Q: What does PBEsol + transition-state theory with r2SCAN vibrations give for lanthanum disilicide [I41/amd] (0.2 at.% excess La) (remark: the same calculation in r2SCAN missed its lab check on diffusion in compounds; leaves out a mechanism that could be faster; a lower path may exist)?
A: The Arrhenius activation energy at 300 °C of the net-transport (not tracer) diffusivity of Si (in the basal plane) is 0.31 eV, the log10 of the net-transport (not tracer) diffusivity of Si in cm²/s at 100 °C (in the basal plane) is -8.3, the log10 of the net-transport (not tracer) diffusivity of Si in cm²/s at 300 °C (in the basal plane) is -6.9 and the log10 of the net-transport (not tracer) diffusivity of Si in cm²/s at 400 °C (in the basal plane) is -6.5.

Task: estimate the RPBE + transition-state theory with r2SCAN vibrations result for HfSi [Pnma] (0.2 at.% excess Si) (remark: the same calculation in r2SCAN missed its lab check on diffusion in compounds; a lower path may exist).
Answer: Arrhenius activation energy at 300 °C of the net-transport (not tracer) diffusivity of Si (along b) 3.06 eV, log10 of the net-transport (not tracer) diffusivity of Si in cm²/s at 100 °C (along b) -47.3, log10 of the net-transport (not tracer) diffusivity of Si in cm²/s at 300 °C (along b) -32.9 and log10 of the net-transport (not tracer) diffusivity of Si in cm²/s at 400 °C (along b) -28.9

Task: estimate the PBEsol + transition-state theory with r2SCAN vibrations result for TiSi2 [Fddd] (stoichiometric crystal, with a the shortest axis and c the longest) (remark: the same calculation in r2SCAN missed its lab check on diffusion in compounds; leaves out a mechanism that could be faster; a lower path may exist).
Answer: Arrhenius activation energy at 300 °C of the net-transport (not tracer) diffusivity of Si (along a) 2.54 eV, log10 of the net-transport (not tracer) diffusivity of Si in cm²/s at 100 °C (along a) -35.7, log10 of the net-transport (not tracer) diffusivity of Si in cm²/s at 300 °C (along a) -23.7 and log10 of the net-transport (not tracer) diffusivity of Si in cm²/s at 400 °C (along a) -20.4

Task: estimate the PBEsol + transition-state theory with r2SCAN vibrations result for palladium monosilicide [Pnma] (stoichiometric crystal) (remark: the same calculation in r2SCAN missed its lab check on diffusion in compounds; a lower path may exist).
Answer: Arrhenius activation energy at 300 °C of the net-transport (not tracer) diffusivity of Si (along c) 2.21 eV, log10 of the net-transport (not tracer) diffusivity of Si in cm²/s at 100 °C (along c) -31.0, log10 of the net-transport (not tracer) diffusivity of Si in cm²/s at 300 °C (along c) -20.6 and log10 of the net-transport (not tracer) diffusivity of Si in cm²/s at 400 °C (along c) -17.7

Q: What does RPBE + transition-state theory with r2SCAN vibrations give for Ni2Si [Pnma] (stoichiometric crystal) (remark: the same calculation in r2SCAN missed its lab check on diffusion in compounds; a lower path may exist)?
A: The Arrhenius activation energy at 300 °C of the net-transport (not tracer) diffusivity of Si (along b) is 2.52 eV, the log10 of the net-transport (not tracer) diffusivity of Si in cm²/s at 100 °C (along b) is -36.3, the log10 of the net-transport (not tracer) diffusivity of Si in cm²/s at 300 °C (along b) is -24.5 and the log10 of the net-transport (not tracer) diffusivity of Si in cm²/s at 400 °C (along b) is -21.2.

Q: What does r2SCAN + transition-state theory with r2SCAN vibrations give for zirconium monosilicide [Cmcm] (0.2 at.% excess Si) (remark: this method missed its lab check on diffusion in compounds; a lower path may exist)?
A: The Arrhenius activation energy at 300 °C of the net-transport (not tracer) diffusivity of Si (along c) is 3.15 eV, the log10 of the net-transport (not tracer) diffusivity of Si in cm²/s at 100 °C (along c) is -48.5, the log10 of the net-transport (not tracer) diffusivity of Si in cm²/s at 300 °C (along c) is -33.7, the log10 of the net-transport (not tracer) diffusivity of Si in cm²/s at 400 °C (along c) is -29.5, the prefactor of the net-transport (not tracer) diffusivity of Si (along c) is 1e-06 cm²/s and the activation volume of the net-transport (not tracer) diffusivity of Si (along c) is 1.04 atomic volumes.

Task: estimate the PBEsol + transition-state theory with r2SCAN vibrations result for ScSi [Cmcm] (0.2 at.% excess Sc) (remark: the same calculation in r2SCAN missed its lab check on diffusion in compounds; a lower path may exist).
Answer: Arrhenius activation energy at 300 °C of the net-transport (not tracer) diffusivity of Si (along c) 1.13 eV, log10 of the net-transport (not tracer) diffusivity of Si in cm²/s at 100 °C (along c) -18.1, log10 of the net-transport (not tracer) diffusivity of Si in cm²/s at 300 °C (along c) -12.8 and log10 of the net-transport (not tracer) diffusivity of Si in cm²/s at 400 °C (along c) -11.3

Q: What does PBEsol + transition-state theory with r2SCAN vibrations give for pentatitanium trisilicide [P63/mcm] (stoichiometric crystal) (remark: the same calculation in r2SCAN missed its lab check on diffusion in compounds; a lower path may exist)?
A: The Arrhenius activation energy at 300 °C of the net-transport (not tracer) diffusivity of Si (in the basal plane) is 6.05 eV, the log10 of the net-transport (not tracer) diffusivity of Si in cm²/s at 100 °C (in the basal plane) is -79.4, the log10 of the net-transport (not tracer) diffusivity of Si in cm²/s at 300 °C (in the basal plane) is -50.9 and the log10 of the net-transport (not tracer) diffusivity of Si in cm²/s at 400 °C (in the basal plane) is -43.0.

Task: estimate the RPBE + transition-state theory with r2SCAN vibrations result for rhodium silicide [Pnma] (0.2 at.% excess Si) (remark: the same calculation in r2SCAN missed its lab check on diffusion in compounds; a lower path may exist).
Answer: Arrhenius activation energy at 300 °C of the net-transport (not tracer) diffusivity of Si (along b) 1.82 eV, log10 of the net-transport (not tracer) diffusivity of Si in cm²/s at 100 °C (along b) -27.3, log10 of the net-transport (not tracer) diffusivity of Si in cm²/s at 300 °C (along b) -18.7 and log10 of the net-transport (not tracer) diffusivity of Si in cm²/s at 400 °C (along b) -16.3

Q: What does PBEsol + transition-state theory with r2SCAN vibrations give for osmium monosilicide [Pm-3m] (0.2 at.% excess Os) (remark: the same calculation in r2SCAN missed its lab check on diffusion in compounds; a lower path may exist)?
A: The Arrhenius activation energy at 300 °C of the net-transport (not tracer) diffusivity of Si is 2.12 eV, the log10 of the net-transport (not tracer) diffusivity of Si in cm²/s at 100 °C is -32.1, the log10 of the net-transport (not tracer) diffusivity of Si in cm²/s at 300 °C is -22.1 and the log10 of the net-transport (not tracer) diffusivity of Si in cm²/s at 400 °C is -19.4.